Simulation summary

| Compound | Space group | Case | Functional | Remark | Result |
|---|---|---|---|---|---|
| HfPt8 | I4/mmm | - | r²SCAN+rVV10 | - | shear elastic modulus 92 GPa; elastic modulus (E) 249 GPa |
| MgZr2 | R-3m | - | r²SCAN | - | shear elastic modulus 45 GPa; elastic modulus (E) 112 GPa |
| tetragonal MnSb2Zr5 | I4/mcm, tetragonal | - | r²SCAN | - | site magnetic moment (max.) 3.53 μB; μ0M 0.00 T; absolute spin polarisation at the Fermi level 0.00 %; ferromagnetic stabilization energy relative to the lowest competing magnetic order -39 meV per magnetic atom |
| monoclinic Se7Sn5 | C2/m, monoclinic | - | Boltzmann equation in r²SCAN | without scattering by electrons | max-to-min anisotropy ratio of the phonon thermal conductivity at 300 K from r²SCAN BTE calculations 4.79; lattice thermal conductivity along the least conductive direction at 300 K (BTE, r2SCAN) 0.36 W/m-K; average κL (r2SCAN, 300 K) 0.90 W/m-K |
| rhombohedral In6MoO12 | R-3, rhombohedral | - | HSE06 | - | formation energy per atom -1.65 eV per atom |
| tetragonal FeNi6Ti | P4/mmm, tetragonal | - | r²SCAN+DMFT at 600 K with a fixed double counting | - | change in resistivity ρ on lowering the assumed scattering rate from Γ to Γ/10 32 %; κe(600 K) from paramagnetic DMFT 11.3 W/m-K |
| D019 trititanium aluminide | - | - | r²SCAN | - | ratio of the two largest principal plasma energies (smaller/larger) 0.54; solar absorption efficiency of a flat surface 41 %; visible light transmission (VLT) at 10 nm film thickness 19 %; −Re(ε)/Im(ε) at a wavelength of 633 nm 0.00; spectral reflectance at 633 nm 55 %; polarised reflectance contrast ΔR at 633 nm 1 points |
| rhombohedral InNaS2 | R-3m, rhombohedral | - | r²SCAN | - | density ρ 4.01 g cm⁻³; energy relative to competing phases -72 meV/atom; cohesive energy 3.45 eV per atom |
| rhombohedral Nb7O21Sr6 | R-3, rhombohedral | - | r²SCAN | - | formation energy per atom -3.12 eV per atom |
| monoclinic Ho4MgS7 | C2/m, monoclinic | (31-1) face | r²SCAN+rVV10 | - | surface energy per unit area 0.79 J/m2 |
| orthorhombic Ge5Ti6 | Ibam, orthorhombic | - | anisotropic Eliashberg theory in r²SCAN | - | superconducting transition temperature from anisotropic Eliashberg theory with the r2SCAN functional 8.7 K |
| defect chalcopyrite HgIn2Te4 | I-4, tetragonal | - | r²SCAN | - | lattice thermal conductivity κa at 300 K from r2SCAN BTE calculations 1.55 W/m-K; κph(300 K) parallel to b from the Peierls–Boltzmann equation at the r²SCAN level 1.55 W/m-K; phonon thermal conductivity along the c axis at 300 K from r2SCAN Boltzmann transport calculations 1.54 W/m-K; phonon MFP at 50% of cumulative κL at 300 K from the Boltzmann transport equation with r2SCAN 62.5 nm; κL (avg., isotopically pure, 300 K, r2SCAN-BTE) 1.56 W/m-K; 4ph scattering rate Γ_4ph normalised by the total rate for heat-carrying modes at 300 K (BTE with r2SCAN force constants) 16.7 % |
| orthorhombic In4Te3 (tetraindium tritelluride) | Pnnm, orthorhombic | - | Boltzmann equation in r²SCAN+rVV10 | - | ratio of coherence conductivity κc to total lattice thermal conductivity κL at 300 K (BTE with the r2SCAN functional) 17.31 %; lattice thermal conductivity anisotropy κ_max/κ_min at 300 K (dispersion-corrected r2SCAN) 1.84; lowest directional κL at 300 K (r2SCAN+vdW) 0.49 W/m-K; mean relative phonon linewidth at 300 K (dispersion-corrected r2SCAN) 3.6 %; κl,avg (300 K, phonon BTE, r2SCAN) 0.67 W/m-K |
| 1T-LiSe2Ti | P-3m1, trigonal | - | r²SCAN+rVV10 | - | density ρ 4.77 g cm⁻³; energy relative to competing phases -17 meV/atom; cohesive energy 4.41 eV per atom; N(EF) 0.26 per eV per atom |
| triclinic Fe3Mg3O16P4 | P1, triclinic | - | r²SCAN | - | bulk modulus K 80 GPa |
| LiBaYTe3 | Cmcm | (010) surface | r²SCAN | - | surface energy per unit area 0.48 J/m2 |
| GaRuO4 | P21/c | - | r²SCAN | - | site magnetic moment (max.) 1.40 μB; μ0M 0.00 T; ferromagnetic stabilization energy relative to the lowest competing magnetic order -153 meV per magnetic atom |
| chalcopyrite lithium gallium telluride | - | - | Boltzmann equation in r²SCAN | - | ratio of coherence conductivity κc to total lattice thermal conductivity κL at 300 K (BTE with the r2SCAN functional) 1.30 %; max-to-min anisotropy ratio of the phonon thermal conductivity at 300 K from r²SCAN BTE calculations 1.41; lattice thermal conductivity along the least conductive direction at 300 K (BTE, r2SCAN) 5.75 W/m-K; mean relative phonon linewidth at 300 K (BTE, r2SCAN) 1.07 %; average κL (r2SCAN, 300 K) 6.54 W/m-K |
| Ba2PtAu | Amm2 | - | r²SCAN | - | formation energy per atom -0.83 eV per atom |
| orthorhombic AsBiCa2O6 | Cmc21, orthorhombic | - | r²SCAN | - | r2SCAN-BTE phonon thermal conductivity at 300 K, maximised over all directions 2.62 W/m-K |
| cubic S3Sc4 | Pm-3m, cubic | - | r²SCAN | - | density ρ 3.39 g cm⁻³; energy relative to competing phases 65 meV/atom; cohesive energy 5.32 eV per atom; N(EF) 0.53 per eV per atom |
| tetragonal AlTc2 | I4/mmm, tetragonal | (105) face | GGA-PBEsol | - | surface energy per unit area 3.06 J/m2 |
| Sc4TaN5 | Immm | - | Ziman's formula (on r²SCAN's electron-phonon coupling, with PBEsol's spin-orbit correction) | - | relative increase in electron-phonon resistivity with temperature at 300 K in r²SCAN (spin-orbit correction included, if any) 0.392 % per K |
| tetragonal ordered Mg0.5Hg0.5Te | I-42d, tetragonal | (101) face | r²SCAN+rVV10 | - | surface energy per unit area 0.44 J/m2 |